Simulation summary

Q: What does hybrid DFT (HSE06) give for phosphorus on the selenium site (PSe) (site 1 of 2) in Y₈C₃NSe₄ [R3̄m] (1 in 8)?
A: The density of states within about 0.4 eV of the Fermi energy is 0.093 states/eV per atom.

Q: What does MS0 give for Pb3Hg3SeTe4S [Cm] (remark: doubtful: it includes the strain energy of another functional's geometry)?
A: The Pb₃Hg₃SeTe₅–Pb₃Hg₃SeS₅ mixing energy (Cm endmembers as reference) is 20.74 meV atom⁻¹.

Q: What does PET-OMat-S (machine-learned potential) give for tin on the indium site (SnIn) in InGa₃ [P4mm] (1 in 8) (remark: doubtful: it relaxed to a cell whose proportions differ from the given one's by over 8%)?
A: The substitution energy is 0.04 eV.

Q: What does DFT (PBEsol) give for the Pt₃PdNi₄ (110) surface [P4mm] (9.5 Å film)?
A: The work function Φ is 5.35 eV.

Task: estimate the vdW-DF-C09 result for Sc₃ZnN [Imma] (remark: doubtful: it includes the strain energy of another functional's geometry).
Answer: enthalpy of formation -1.24 eV atom⁻¹

Task: estimate the BEEF-vdW result for a freestanding sheet of SrH₂S₂ [P3̄m1] (2 layers).
Answer: average electron effective mass 0.50 m_e

Task: estimate the DFT (r2SCAN) result for gallium on the titanium site (GaTi) in Ti₃Sn [Pm3̄m] (1 in 24).
Answer: substitution energy -0.34 eV

Task: estimate the DFT (PBEsol) result for gallium on the zinc site (GaZn) in ScAuZnIn [F4̄3m] (1 in 8).
Answer: substitution energy 0.14 eV